Calculated properties

DFT-HSE06 gives monoclinic Al$_{4}$CdSbAs$_{3}$Se (Pm) a conduction-band effective mass of 0.15 m_e.
AK13 predicts that monoclinic Mg$_{6}$Hg$_{3}$Se$_{4}$S$_{2}$Te$_{3}$ (Cm) has a conduction-band effective mass of 0.27 m_e.
MS2 predicts that Hf2N2Se (Immm) (remark: doubtful) has a conduction-band effective mass of 0.43 m_e.
HISS predicts that a two-dimensional crystal of orthorhombic WSTe (Imm2) (1 layer) has a conduction-band effective mass of 0.35 m_e.
HISS gives monoclinic V$_{2}$HfO$_{6}$ (C2/m) a conduction-band effective mass of 1.85 m_e.
DFT-PBEsol predicts that rhombohedral Sr$_{2}$AsCl (R$\bar{3}$m) has a conduction-band effective mass of 0.43 m_e.
HSE06+D3 predicts that a two-dimensional crystal of trigonal Y$_{2}$CI$_{2}$ (P$\bar{3}$m1) (2 layers) has a conduction-band effective mass of 0.35 m_e.
MS2 gives Sn5SiN8 (Pm) a conduction-band effective mass of 0.16 m_e.
r2SCAN+D3(BJ)-ATM predicts that tetragonal AlAsS$_{4}$ (I$\bar{4}$) has a conduction-band effective mass of 0.68 m_e.
GAM predicts that orthorhombic AlGaInP$_{3}$ (Cmc2$_{1}$) has a conduction-band effective mass of 0.24 m_e.
r2SCAN+D3(BJ)-ATM gives monoclinic ordered In$_{0.8}$Ga$_{0.2}$P$_{0.4}$As$_{0.6}$ (C2) a conduction-band effective mass of 0.05 m_e.
r2SCAN+D3(BJ) predicts that orthorhombic ZrLu$_{2}$O$_{5}$ (Cmcm) has a conduction-band effective mass of 0.49 m_e.
DFT-PBEsol gives orthorhombic MgFr$_{2}$S$_{2}$ (Ibam) a conduction-band effective mass of 0.23 m_e.
DFT-r2SCAN predicts that LiCdHgGaTe4 (I-4) has a conduction-band effective mass of 0.12 m_e.
DFT-PBEsol gives tetragonal GaCdZnLiSe$_{4}$ (I$\bar{4}$) a conduction-band effective mass of 0.14 m_e.
DFT-PBEsol gives monoclinic TlHg$_{2}$CsTe$_{2}$Se$_{2}$ (C2) a conduction-band effective mass of 0.29 m_e.